Calculated properties

Within r2SCAN+rVV10, a-AsTeSe (atomic ratio As:Te:Se = 40:34:26) (remark: a learned potential made the glass) is found to have a mass density of 4.994 g/cc, an E-modulus of 16.3 GPa, an average coordination number of 2.45, an average distance between bonded atoms of 2.560 Å and a ΔE_form of 0.0505 eV atom⁻¹. amorphous Si62Al22Ba16 oxynitride with 52% N was studied in r2SCAN+rVV10 (remark: a learned potential made the glass), where its mass density equals 3.411 g/cc, its E-modulus equals 122 GPa, its average cation coordination number equals 4.61, its average distance between bonded atoms equals 2.044 Å and its ΔE_form equals -2.06 eV atom⁻¹. Within a learned potential, (SiO2)0.882(TiO2)0.092(Sc2O3)0.026 glass is found to have a mass density of 2.284 g/cc, an atom density of 65.68 atoms/nm³ and an average cation coordination number of 4.079. Within r2SCAN+rVV10, a-Hf₁₅.₆Zr₉.₃Ta₄.₃Al₄O₆₆.₇ (remark: a learned potential made the glass) is found to have a mass density of 7.542 g/cc, an E-modulus of 131 GPa, an average cation coordination number of 6.14, an average distance between bonded atoms of 2.073 Å and a ΔE_form of -3.55 eV atom⁻¹. Within r2SCAN+rVV10, a-Si–Ca–O–N (29.5 at.% Si, 13.2 at.% Ca, 27.5 at.% O and 29.8 at.% N) (remark: a learned potential made the glass) is found to have a mass density of 2.838 g/cc, an E-modulus of 115 GPa, an average cation coordination number of 4.64, an average distance between bonded atoms of 2.006 Å and a ΔE_form of -2.10 eV atom⁻¹. a-Zn₂₆.₆Sn₁₅.₆O₅₇.₈ was studied in r2SCAN+rVV10 (remark: a learned potential made the glass), where its mass density equals 6.165 g/cc, its E-modulus equals 115 GPa, its average cation coordination number equals 4.93, its average distance between bonded atoms equals 2.029 Å and its ΔE_form equals -1.66 eV atom⁻¹. CoB metallic glass (atomic ratio Co:B = 67:33) was studied in r2SCAN (remark: a learned potential made the glass), where its mass density equals 7.944 g/cc, its average coordination number equals 11.8, its average distance between bonded atoms equals 2.325 Å and its ΔE_form equals -0.00981 eV atom⁻¹. Within r2SCAN+rVV10, a-GeAsS (atomic ratio Ge:As:S = 20:8:72) (remark: a learned potential made the glass) is found to have a mass density of 2.586 g/cc, an E-modulus of 12.3 GPa, an average coordination number of 2.48, an average distance between bonded atoms of 2.216 Å and a ΔE_form of -0.173 eV atom⁻¹. a-Hf–Mg–O–N (28.2 at.% Hf, 8.4 at.% Mg, 60.2 at.% O and 3.2 at.% N) was studied in r2SCAN+rVV10 (remark: a learned potential made the glass), where its mass density equals 8.503 g/cc, its E-modulus equals 146 GPa, its average cation coordination number equals 6.00, its average distance between bonded atoms equals 2.095 Å and its ΔE_form equals -3.47 eV atom⁻¹. a-GeAsS (atomic ratio Ge:As:S = 28:27:45) was studied in a learned potential, where its mass density equals 3.451 g/cc, its atom density equals 37.79 atoms/nm³ and its average coordination number equals 2.809. Within r2SCAN+rVV10, amorphous Zr65Hf21Nb14 oxide (remark: a learned potential made the glass) is found to have a mass density of 6.279 g/cc, an E-modulus of 138 GPa, an average cation coordination number of 6.57, an average distance between bonded atoms of 2.117 Å and a ΔE_form of -3.55 eV atom⁻¹. Within r2SCAN+rVV10, a-Al₂₀.₅Ga₁₂.₃W₄.₅O₆₂.₇ (remark: a learned potential made the glass) is found to have a mass density of 4.452 g/cc, an E-modulus of 118 GPa, an average cation coordination number of 4.60, an average distance between bonded atoms of 1.836 Å and a ΔE_form of -2.65 eV atom⁻¹. Within r2SCAN+rVV10, amorphous Ag22Ga20Se58 (remark: a learned potential made the glass) is found to have a mass density of 5.654 g/cc, an E-modulus of 34.0 GPa, an average coordination number of 3.81, an average distance between bonded atoms of 2.578 Å and a ΔE_form of -0.313 eV atom⁻¹. Within r2SCAN+rVV10, a-Hf₂₃Ti₁₀.₃O₆₆.₇ (remark: a learned potential made the glass) is found to have a mass density of 7.787 g/cc, an E-modulus of 145 GPa, an average cation coordination number of 6.17, an average distance between bonded atoms of 2.060 Å and a ΔE_form of -3.60 eV atom⁻¹. Within r2SCAN+rVV10, a-La₃₇.₂Al₂.₈O₆₀ (remark: a learned potential made the glass) is found to have a mass density of 6.017 g/cc, an E-modulus of 75.6 GPa, an average cation coordination number of 6.11, an average distance between bonded atoms of 2.416 Å and a ΔE_form of -3.62 eV atom⁻¹. a-B24Co41Fe15Ta20 was studied in r2SCAN (remark: a learned potential made the glass), where its mass density equals 10.79 g/cc, its average coordination number equals 12.0, its average distance between bonded atoms equals 2.486 Å and its ΔE_form equals -0.0759 eV atom⁻¹. amorphous Hf44Ti30Nb26 oxide was studied in r2SCAN+rVV10 (remark: a learned potential made the glass), where its mass density equals 6.400 g/cc, its E-modulus equals 119 GPa, its average cation coordination number equals 5.97, its average distance between bonded atoms equals 2.024 Å and its ΔE_form equals -3.34 eV atom⁻¹. Within a learned potential, a-GeAsTeSe (atomic ratio Ge:As:Te:Se = 8:27:53.3:11.7) is found to have a mass density of 5.161 g/cc, an atom density of 30.09 atoms/nm³ and an average coordination number of 2.534. a-Hf₁₉.₇Mg₁₃.₂Al₅.₈O₆₁.₃ was studied in r2SCAN+rVV10 (remark: a learned potential made the glass), where its mass density equals 6.983 g/cc, its E-modulus equals 142 GPa, its average cation coordination number equals 5.62, its average distance between bonded atoms equals 2.046 Å and its ΔE_form equals -3.44 eV atom⁻¹. a-GeSiTe (atomic ratio Ge:Si:Te = 17:44:39) was studied in r2SCAN+rVV10 (remark: a learned potential made the glass), where its mass density equals 4.310 g/cc, its E-modulus equals 40.0 GPa, its average coordination number equals 3.21, its average distance between bonded atoms equals 2.497 Å and its ΔE_form equals 0.0870 eV atom⁻¹. Within r2SCAN+rVV10, amorphous Ta39La35Si26 oxide (remark: a learned potential made the glass) is found to have a mass density of 6.042 g/cc, an E-modulus of 77.3 GPa, an average cation coordination number of 5.77, an average distance between bonded atoms of 2.147 Å and a ΔE_form of -3.29 eV atom⁻¹. a-Hf–Si–O–N (25.6 at.% Hf, 9 at.% Si, 58.3 at.% O and 7.2 at.% N) was studied in r2SCAN+rVV10 (remark: a learned potential made the glass), where its mass density equals 7.584 g/cc, its E-modulus equals 123 GPa, its average cation coordination number equals 5.60, its average distance between bonded atoms equals 2.029 Å and its ΔE_form equals -3.25 eV atom⁻¹. Within r2SCAN+rVV10, a-Al₂₃.₆Sr₆.₃Ti₆.₃Hf₃.₁O₆₀.₆ (remark: a learned potential made the glass) is found to have a mass density of 4.051 g/cc, an E-modulus of 116 GPa, an average cation coordination number of 5.13, an average distance between bonded atoms of 2.029 Å and a ΔE_form of -3.32 eV atom⁻¹. non-crystalline In0.42Si0.3Mg0.14Zn0.14O1.51 was studied in r2SCAN+rVV10 (remark: a learned potential made the glass), where its mass density equals 4.882 g/cc, its E-modulus equals 96.9 GPa, its average cation coordination number equals 4.83, its average distance between bonded atoms equals 1.984 Å and its ΔE_form equals -2.31 eV atom⁻¹. Within r2SCAN+rVV10, amorphous Si54B35La11 oxide (remark: a learned potential made the glass) is found to have a mass density of 2.618 g/cc, an E-modulus of 46.2 GPa, an average cation coordination number of 3.93, an average distance between bonded atoms of 1.715 Å and a ΔE_form of -2.91 eV atom⁻¹. Within r2SCAN+rVV10, a-Si–Al–Zr–O–N (14.9 at.% Si, 14.5 at.% Al, 9.8 at.% Zr, 40.8 at.% O and 20.1 at.% N) (remark: a learned potential made the glass) is found to have a mass density of 3.705 g/cc, an E-modulus of 148 GPa, an average cation coordination number of 4.72, an average distance between bonded atoms of 1.896 Å and a ΔE_form of -2.53 eV atom⁻¹. Within r2SCAN+rVV10, a-Hf₂₆.₁Y₃.₅La₂.₈Al₂.₄O₆₅.₂ (remark: a learned potential made the glass) is found to have a mass density of 8.440 g/cc, an E-modulus of 140 GPa, an average cation coordination number of 6.39, an average distance between bonded atoms of 2.153 Å and a ΔE_form of -3.73 eV atom⁻¹. a-Al₂₂.₂Zr₈.₈B₇.₃O₆₁.₈ was studied in r2SCAN+rVV10 (remark: a learned potential made the glass), where its mass density equals 3.769 g/cc, its E-modulus equals 146 GPa, its average cation coordination number equals 4.91, its average distance between bonded atoms equals 1.871 Å and its ΔE_form equals -3.19 eV atom⁻¹. a-Si₂₇.₈Mg₅.₁Sr₃.₂O₆₃.₉ was studied in r2SCAN+rVV10 (remark: a learned potential made the glass), where its mass density equals 2.563 g/cc, its E-modulus equals 65.1 GPa, its average cation coordination number equals 4.30, its average distance between bonded atoms equals 1.824 Å and its ΔE_form equals -3.00 eV atom⁻¹. a-Zr₁₂.₇Ge₁₁.₇Hf₉O₆₆.₇ was studied in r2SCAN+rVV10 (remark: a learned potential made the glass), where its mass density equals 6.073 g/cc, its E-modulus equals 109 GPa, its average cation coordination number equals 5.67, its average distance between bonded atoms equals 2.027 Å and its ΔE_form equals -2.99 eV atom⁻¹. Within r2SCAN+rVV10, a-Hf–Si–O–N (20 at.% Hf, 16.3 at.% Si, 45.9 at.% O and 17.8 at.% N) (remark: a learned potential made the glass) is found to have a mass density of 6.604 g/cc, an E-modulus of 137 GPa, an average cation coordination number of 5.10, an average distance between bonded atoms of 1.960 Å and a ΔE_form of -2.76 eV atom⁻¹. Within r2SCAN+rVV10, amorphous Ti63Nb24La13 oxide (remark: a learned potential made the glass) is found to have a mass density of 4.457 g/cc, an E-modulus of 107 GPa, an average cation coordination number of 5.91, an average distance between bonded atoms of 2.048 Å and a ΔE_form of -3.26 eV atom⁻¹.